DFT results

MgO, N-for-O substitution neighboring a Ti-for-Mg substitution, charge -1, spin 1, about C2 symmetry, nucleus: Mg with 1 N at 2.07 Å and 5 O at 2.13 to 2.15 Å, 2.93 Å from the atom with the most spin, mean of 2 alike; r2SCAN on HSE06 geometries; magnesium-25 quadrupole coupling constant eQV_zz/h -8.81 MHz; spin-up minus spin-down electron count in the atom's Voronoi cell 0.007 electrons